Computed values

Calculations on a sheet of SnO (-1.5% uniaxial strain along a shortest lattice vector) with DFT (PBEsol) yield an electron band mass of 0.94 m₀. Calculations on Hf3Si3N8 (space group R3) with PET-OMat-S+D3(BJ) (machine-learned potential) yield a volume of 11.6 Å³/atom. Calculations on AuHgPb8 (space group C222) with DFT (PBE) yield a longest Hg bond length in the first coordination shell of 3.206 Å. Calculations on Pb2AlNbO6 (space group Pmm2) with r2SCAN meta-GGA yield a m_h* (harmonic average over directions) of 0.478 m₀. Calculations on Cd2SeTe (space group P3m1) with DFT (PBEsol) yield a lowest ω_opt(Γ) (< 0 if imaginary) of 24.12 1/cm. With DFT (PBEsol), we obtain for Hf2VN3 (space group P21/m) a formation energy from the elements of -1.68 eV/atom. With HSE06 hybrid DFT, we obtain for SnBiSbSe4 (space group R3m) a calculated VBM–CBM gap of 0.45 eV. Calculations on Li2PdAl (space group F-43m) with DFT (PBEsol) (remark: without LO-TO splitting) yield a highest Γ-point phonon frequency of 438 1/cm.